r2SCAN+rVV10 predicts that zinc oxide (#166) has a me* of 0.21 m0. In the lab, ZnO (wurtzite, P63mc) shows an electron mass of 0.28 m_e (isotropic).

PBE gives MgZnGa4O8 (F-43m) a me* of 0.25 m0.

PBEsol predicts that InAl3O6 (#8) has a me* of 0.34 m0.

PBEsol gives LiBiTi2O6 (R3) a me* of 1.66 m0.

PBEsol+D3(BJ) predicts that alpha-SnCN2H5I3 (#38) (+3% uniaxial strain along [010], other dimensions held) has a me* of 0.21 m0.

LDA predicts that GeSc2Sb2Te7 (P3m1) (remark: doubtful: the gap is so narrow that the bands may be inverted) has a me* of 2.33 m0.

LDA gives Mg6Zn2Te7Se (#44) (-2.25% biaxial strain in the (001) plane) a me* of 0.27 m0.

LDA predicts that Lu2GaScO6 (#187) has a me* of 0.84 m0.